Within r2SCAN+rVV10, triclinic PdNF (P-1, No. 2) is found to have an average frequency weighted by the Pd partial VDOS of 169 cm-1, an average frequency weighted by the N partial VDOS of 670 cm-1 and an average frequency weighted by the F partial VDOS of 272 cm-1.
Within r2SCAN+rVV10, NiAs-type ScTe (P63/mmc) is found to have an average frequency weighted by the Sc partial VDOS of 176 cm-1 and an average frequency weighted by the Te partial VDOS of 116 cm-1.
Within r2SCAN+U, rhombohedral cobalt aluminum oxide CoAl3O6 (R3, No. 146) is found to have an average frequency weighted by the Co partial VDOS of 358 cm-1, an average frequency weighted by the Al partial VDOS of 432 cm-1 and an average frequency weighted by the O partial VDOS of 548 cm-1.
Within r2SCAN+U, triclinic BiVO(PO4) (P-1, No. 2) is found to have an average frequency weighted by the Bi partial VDOS of 108 cm-1, an average frequency weighted by the V partial VDOS of 253 cm-1, an average frequency weighted by the P partial VDOS of 632 cm-1 and an average frequency weighted by the O partial VDOS of 484 cm-1.
NbFeRuGa (F-43m) was studied in DFT-r2SCAN, where its average frequency weighted by the Nb partial VDOS equals 199 cm-1, its average frequency weighted by the Fe partial VDOS equals 217 cm-1, its average frequency weighted by the Ru partial VDOS equals 196 cm-1 and its average frequency weighted by the Ga partial VDOS equals 188 cm-1.
monoclinic SrTiGeO5 (P2_1/c, No. 14) was studied in DFT-r2SCAN, where its average frequency weighted by the Sr partial VDOS equals 141 cm-1, its average frequency weighted by the Ti partial VDOS equals 306 cm-1, its average frequency weighted by the Ge partial VDOS equals 300 cm-1 and its average frequency weighted by the O partial VDOS equals 445 cm-1.
Ca2FeGaO5 (Pnma) was studied in r2SCAN+U, where its average frequency weighted by the Ca partial VDOS equals 215 cm-1, its average frequency weighted by the Fe partial VDOS equals 253 cm-1, its average frequency weighted by the Ga partial VDOS equals 250 cm-1 and its average frequency weighted by the O partial VDOS equals 411 cm-1.
Within DFT-r2SCAN, Cu2CdGeSe4 (Pmn21) is found to have a DOS-weighted average phonon frequency ωav of 143 cm-1, a Debye temperature from the mean phonon frequency of 273 K, a largest phonon band gap of 48 cm-1, a zero-point vibrational energy (ZPVE) of 26.5 meV per atom and a constant-volume specific heat capacity at 298 K of 0.303 J/g·K.
hexagonal indium molybdenum selenide InMo3Se3 (P6_3/m, No. 176) was studied in DFT-r2SCAN, where its DOS-weighted average phonon frequency ωav equals 160 cm-1, its Debye temperature from the mean phonon frequency equals 307 K, its largest phonon band gap equals 0 cm-1, its zero-point vibrational energy (ZPVE) equals 29.7 meV per atom and its constant-volume specific heat capacity at 298 K equals 0.257 J/g·K.
Within DFT-r2SCAN, cubic rhenium arsenide Re3As7 (Im-3m, No. 229) is found to have an average frequency weighted by the Re partial VDOS of 142 cm-1 and an average frequency weighted by the As partial VDOS of 194 cm-1.
Within DFT-r2SCAN, trigonal copper barium tin sulfide (P3_121, No. 152) is found to have an average frequency weighted by the Ba partial VDOS of 86 cm-1, an average frequency weighted by the Cu partial VDOS of 106 cm-1, an average frequency weighted by the Sn partial VDOS of 143 cm-1 and an average frequency weighted by the S partial VDOS of 237 cm-1.
Within DFT-r2SCAN, BaSeO4 (P21/c) is found to have an average frequency weighted by the Ba partial VDOS of 97 cm-1, an average frequency weighted by the Se partial VDOS of 335 cm-1 and an average frequency weighted by the O partial VDOS of 427 cm-1.